Computed values

Q: What does DFT-LDA give for monoclinic AlB2N3 (Cm, monoclinic)?
A: The volume is 8 Å³/atom.